Computed values

We ran r2SCAN+rVV10//rev-vdW-DF2 on the elementary step H2O2* → OOH* + H* on O-covered Rh(111) with 11.9 preadsorbed O atoms per nm² (slab cell with a surface area of 1.01 nm²) (remark: the same calculation in rev-vdW-DF2 missed its lab check on clean surfaces' barriers; the layer rearranges into a higher form than its reference, and a lower one may exist; an adsorbed state may be short-lived; the slab's lower magnetic state isn't used) and found that its reverse E_a relative to isolated adsorbed products is 0.25 eV.
When SiH3Cl(ad) → SiH3(ad) + Cl(ad) on RuSi(110) (CsCl prototype, Ru/Si-terminated) with TMM precoverage 2.1 nm⁻² (0.97 nm² cell, tmm: trimethylenemethane) is calculated with rev-vdW-DF2 (remark: this method missed its lab check on clean surfaces' barriers; the barrier may be too high, as the path starts above the reactants' lowest state; the path may rise further; only an estimate, as no saddle converged), the reverse E_a relative to isolated adsorbed products is 0.61 eV and the E_a,app (from the gas-phase reactant) is -1.11 eV.
When the surface reaction H2(ads) → 2 H(ads) on H-precovered tetragonal WSi2(112) (Si termination, 9.6 H/nm²) (slab cell with a surface area of 1.24 nm²) is calculated with rev-vdW-DF2 (remark: this method missed its lab check on clean surfaces' barriers; the layer rearranges into a higher form than its reference, and a lower one may exist), the reverse E_a relative to isolated adsorbed products is 1.27 eV.
We ran optB88-vdW//rev-vdW-DF2 on SiH4(ads) → SiH3(ads) + H(ads) on acetylacetonate-covered Ru(10-15) (1.8 ligands/nm²) (1.69 nm² cell, acac: acetylacetonate) (remark: the same calculation in rev-vdW-DF2 missed its lab check on clean surfaces' barriers) and found that its reverse E_a relative to isolated adsorbed products is 0.28 eV and its E_a,app (from the gas-phase reactant) is -2.80 eV.
We ran optB88-vdW//rev-vdW-DF2 on bond cleavage in SiH2Cl2* giving SiH2Cl* + Cl* on Si-terminated C54-TiSi2(111) after preadsorption of 5.9 I atoms nm⁻² (slab cell with a surface area of 1.36 nm²) (remark: the same calculation in rev-vdW-DF2 missed its lab check on clean surfaces' barriers; the surface itself rearranges; the layer has a lower arrangement that the search missed; counts from the reactant's rearranged layer; the saddle is mainly another motion than the bond's breaking) and found that its reverse E_a relative to isolated adsorbed products is 1.16 eV.
When SiH3CH3* → CH3* + SiH3* on Si-terminated NiSi2(111) with 5.2 CH2CHCH2 nm⁻² preadsorbed (slab cell with a surface area of 1.15 nm²) is calculated with RPBE//rev-vdW-DF2 (remark: the surface itself rearranges; the layer has a lower arrangement that the search missed; the barrier may be too high, as the path starts above the reactants' lowest state; the layer rearranges into a higher form than its reference, and a lower one may exist; the search may have missed a lower arrangement of the layer), the reverse E_a relative to isolated adsorbed products is 3.17 eV.
When the reaction TaCl* → Ta* + Cl* on Si-terminated TaSi2(10-12) precovered with 5.2 Cl per nm² (1.53 nm² cell) is calculated with r2SCAN+rVV10//rev-vdW-DF2 (remark: the same calculation in rev-vdW-DF2 missed its lab check on clean surfaces' barriers; the surface itself rearranges; the barrier may be too high, as the path starts above the reactants' lowest state; the saddle has no imaginary mode on a rigid slab; the layer rearranges into a higher form than its reference, and a lower one may exist; the barrier may be too low, as DFT didn't follow the whole path), the reverse E_a relative to isolated adsorbed products is 1.94 eV.
We ran r2SCAN+rVV10//rev-vdW-DF2 on the dissociation N2O* → NO* + N* on the Mo(110) surface precovered with 1.1 toluene molecules per nm² (slab cell with a surface area of 1.75 nm²) (remark: the same calculation in rev-vdW-DF2 missed its lab check on clean surfaces' barriers; the top lies below the separated reactants or products) and found that its reverse E_a relative to isolated adsorbed products is 2.80 eV and its E_a,app (from the gas-phase reactant) is -2.64 eV.
We ran RPBE//rev-vdW-DF2 on the reaction H2* → 2 H* on Al/Rh-terminated RhAl(110) precovered with 3.0 N(CH3)2 per nm² (1.01 nm² cell) and found that its reverse E_a relative to isolated adsorbed products is 0.58 eV, its E_a,app (from the gas-phase reactant) is -0.13 eV and its E_TS(covered) − E_TS(clean), both relative to the gas phase is 0.15 eV.
When the reaction SiH2Cl2* → SiH2Cl* + Cl* on Si-terminated IrSi(011) (axes b < a < c) precovered with 2.5 CH2CHCH2 per nm² (slab cell with a surface area of 1.57 nm²) is calculated with RPBE//rev-vdW-DF2 (remark: DFT didn't follow the whole path), the reverse E_a relative to isolated adsorbed products is 2.08 eV and the E_a,app (from the gas-phase reactant) is 1.39 eV.
We ran RPBE//rev-vdW-DF2 on the reaction Si3H8* → SiH3SiH2SiH2* + H* on Si-terminated tetragonal MoSi2(112) precovered with 1.8 C6H6 per nm² (slab cell with a surface area of 1.65 nm²) (remark: an adsorbed state may be short-lived) and found that its reverse E_a relative to isolated adsorbed products is 1.35 eV.
We ran r2SCAN+rVV10//rev-vdW-DF2 on the reaction H2* + Cl* → HCl* + H* on Al-terminated RuAl(100) precovered with 5.6 Cl per nm² (slab cell with a surface area of 1.07 nm²) (remark: the same calculation in rev-vdW-DF2 missed its lab check on clean surfaces' barriers; an adsorbed state may be short-lived; the search may have missed a lower arrangement of the layer) and found that its reverse E_a relative to isolated adsorbed products is 0.80 eV.